When the reaction H$_{2}$O* → OH* + H* on Ir(111) precovered with 1.9 hfac per nm² (1.61 nm² cell, hfac: hexafluoroacetylacetonate) is calculated with harmonic transition-state theory on r2SCAN+rVV10//rev-vdW-DF2 (remark: the same calculation in rev-vdW-DF2 missed its lab check on clean surfaces' barriers; the layer rearranges into a higher form than its reference, and a lower one may exist; any barrier to entering the layer is left out), the log10 of the reactive sticking coefficient at 300 °C, neglecting site blocking by the layer is -2.5. When the elementary step NbBr$_{5}$* → NbBr$_{4}$* + Br* on the Si termination of NbSi$_{2}$(10$\bar{1}$2) at 5.2 nm⁻² I precoverage (1.53 nm² cell) is calculated with harmonic transition-state theory on RPBE//rev-vdW-DF2 (remark: the saddle has no imaginary mode on a rigid slab; the surface itself rearranges; the layer rearranges into a higher form than its reference, and a lower one may exist; may be too fast, as any rise to the separated fragments isn't counted), the log10 of the reactive sticking coefficient at 300 °C, neglecting site blocking by the layer is -35.0. We ran r2SCAN on HSE06 geometries on the $\mathrm{Mg_{In}}$–$\mathrm{V_{P}}$ center in InP (indium monophosphide) (charge +1, spin 1/2, about C3v symmetry, nucleus: P with 4 In at 2.52 to 2.59 Å, 2.52 Å from the atom with the most spin, mean of 3 alike) (remark: this charge is never the stable one) and found that its ∫(ρ↑ − ρ↓) dV over the atom's Voronoi cell is 0.030 electrons. We ran r2SCAN on HSE06 geometries on the $\mathrm{F_{O}}$–$\mathrm{F_{O}}$ center in α-aluminum(III) oxide in R$\bar{3}$c (charge -1, spin 1/2, about C1 symmetry, nucleus: Al with 5 O at 1.84 to 2.06 Å, 2.61 Å from the atom with the most spin) (remark: this charge is never the stable one) and found that its ²⁷Al quadrupolar coupling constant is -8.93 MHz and its ∫(ρ↑ − ρ↓) dV over the atom's Voronoi cell is 0.211 electrons. When MgZnO$_{2}$ (Pmc2₁) with 6.25% Nb substitution for Zn (1.3×10²¹ cm⁻³) (ordered alloy, periodic array of neutral dopants, at the undoped r2SCAN lattice, no spin-orbit coupling) is calculated with TASK on r2SCAN geometries (remark: not checked against measurements), the VBM shift upon doping, with host-core alignment is -0.047 eV, the valence-band-edge spectral weight after doping is 87 %, the Nb-projected weight of the valence-band edge is 0.1 %, the E$_{v}$(minority spin) − E$_{v}$(majority spin) is 0.002 eV, the doping-induced conduction band edge shift (aligned at the host cores) is -0.092 eV and the CBM spectral weight is 95 %. When V_O with added N near the a-HfO$_{2}$/a-SiO$_{2}$ interface (model 2) (1.0 Å into the amorphous HfO2 from interface 1) is calculated with r2SCAN (remark: one site in one model; includes a wider rearrangement of the stack; an unsure charge correction; the same calculation in HSE06 missed its lab check), the E(+5/+4) − E$_{V}$, with E$_{V}$ of amorphous HfO$_{2}$ is 0.55 eV, the E(+4/+2) − E$_{V}$, with E$_{V}$ of amorphous HfO$_{2}$ is 1.03 eV and the E(+4/0) − E$_{V}$, with E$_{V}$ of amorphous HfO$_{2}$ is 1.06 eV. When a Ti atom (in C6H18N3Ti; bonded to 3 N, and to O of the surface) of the adsorbed product of the step O-H* + Ti(NMe2)4 → O-Ti(NMe2)3* + HNMe2 on Ge(100)(2×1) with 0.5 ML OH and 0.5 ML H paired on each dimer, with OH confined to one side of the row (coverage 0.78 per nm²) is calculated with r2SCAN on r2SCAN+rVV10 geometries (remark: the product may have lower forms; less sure, as electrons probably drifted into a level that the hole pulls down), the Bader charge on Ti in the core-hole state, including the charge of the hole is 1.81 e and the increase in the adsorbate's Bader electron population with the core hole (an overestimate of the charge transfer) is 0.37. When the $\mathrm{Sr_{Hf}}$–$\mathrm{V_{O}}$ center in HfO$_{2}$ (hafnium(IV) oxide) in Pca2$_{1}$ (charge +1, spin 1/2, on the O site with 3 Hf at a mean 2.10 Å, about C1 symmetry, nucleus: Hf with 7 O at 2.05 to 2.26 Å, 2.08 Å from the atom with the most spin) is calculated with r2SCAN on HSE06 geometries (remark: this charge is never the stable one; the electron may be partly the host's own), the ∫(ρ↑ − ρ↓) dV over the atom's Voronoi cell is -0.012 electrons. We ran rev-vdW-DF2 on the elementary step Al(CH$_{3}$)$_{2}$ClI* → Al(CH$_{3}$)$_{2}$Cl* + I* on D0₂₃-type ZrAl$_{3}$(110) with Al termination (remark: this method missed its lab check; the saddle is mainly another motion than the bond's breaking) and found that its activation energy (E$_{a}$) relative to the adsorbed reactant state is 0.37 eV. When an O atom (bonded to 3 In and 1 Zn; 3.89 Å from the defect) at interstitial H (charge -1; as a hydroxyl; nearest metals Zn at 2.4 Å, In at 2.5 Å, Zn at 2.8 Å, Zn at 2.8 Å and Zn at 2.9 Å) in a-InZnO (In:Zn = 2:1) is calculated with LAK on r2SCAN geometries (remark: such values missed their lab check; a learned potential made the glass; it may ionize in a larger cell; metals trap two of the electrons, and in HSE06 such forms are almost never as stable as charge +1; includes a lasting rearrangement of the glass; the sign means little, as η is near 1), the oxygen-17 quadrupolar coupling C_Q is 1.90 MHz. When the $\mathrm{B_{C}}$–$\mathrm{Mg_{C}}$ center in diamond (carbon) (charge 0, spin 1/2, about Cs symmetry, nucleus: C with 4 C at 1.53 to 1.55 Å, 2.33 Å from the atom with the most spin) is calculated with r2SCAN on HSE06 geometries (remark: in a test radical the isotropic part was over 25% off the all-electron value), the isotropic ¹³C hyperfine coupling constant is 29.7 MHz and the b(¹³C) (where A∥ = a + 2b) is 5.12 MHz. We ran PBEsol on polar orthorhombic HfO$_{2}$ (space group 29) with cation-site Y at 12.5% and compensating O vacancies on 3.12% of the O sublattice ((111) film at 0% biaxial strain, one quasi-random Hf28Y4O62 cell, uniform polarization reversal through the tetragonal structure) (remark: the same calculation in r2SCAN+rVV10 missed its lab check; the tetragonal structure is distorted; real films switch at far lower fields) and found that its intrinsic coercive field from max. dE/dP along the path, forward switching is 14.1 MV/cm and its E$_{c}$,int from the path's maximum slope, backward direction is 8.3 MV/cm. We ran LAK on r2SCAN geometries on an O atom (bonded to 4 In; 3.37 Å from the defect) at an O vacancy with one H 3.2 Å away (charge -1; as H on metal; the missing O was bonded to 1 In, 1 Ga and 1 Zn; the metals nearest to the vacant site are In at 1.7 Å, In at 2.0 Å, In at 2.3 Å, Zn at 2.3 Å and Zn at 3.7 Å) in amorphous mixed oxide of indium, gallium and zinc in the atomic proportions 5:1:6 (remark: such values missed their lab check; a learned potential made the glass; the structure isn't a minimum in HSE06; metals trap two of the electrons, and in HSE06 such forms are almost never as stable as charge +1) and found that its oxygen-17 quadrupolar coupling C_Q is 1.94 MHz. When Ru_5 cluster on the clean m-WO$_{3}$(001) surface (lowest form found, unreacted with the surface) is calculated with rev-vdW-DF2 (remark: the same calculation in r2SCAN+rVV10 missed its lab check), the −E$_{form}$ per atom of the adsorbed cluster, relative to isolated adatoms (positive = stable) is 1.41 eV, the E$_{detach}$ (one atom to an isolated adatom) is 1.90 eV, the formation energy per metal atom (reference: bulk metal) is 2.15 eV, the binding energy per atom relative to free atoms (positive = bound) is 5.01 eV and the fragmentation energy, N → 3 + 2 atoms, both fragments adsorbed is 3.28 eV. When the reaction Ni(CO)4* → Ni(CO)3* + CO* on Al/Ni-terminated NiAl(110) precovered with 10.7 H per nm² (0.94 nm² cell) is calculated with harmonic transition-state theory on optB88-vdW//rev-vdW-DF2 (remark: the same calculation in rev-vdW-DF2 missed its lab check on clean surfaces' barriers; the saddle has no imaginary mode on a rigid slab; the layer rearranges into a higher form than its reference, and a lower one may exist; any barrier to entering the layer is left out; may be too fast, as any rise to the separated fragments isn't counted), the log10 of the reactive sticking coefficient at 300 °C, neglecting site blocking by the layer is -2.4. We ran PBE0-D3(BJ)/SMD//B3LYP-D4 on the aqueous cleavage of the Ge-O bond of GeH2(SiH3)-OH (a cluster model of SiGe) by F⁻ (3 further explicit waters, etchant at 1 mol/L, associative path) (remark: this method missed its lab check; rough, as its top isn't a saddle) and found that its log10(k$_{Eyring}$/s⁻¹) per bond at 25 °C with 1 mol/L etchant is -2.0.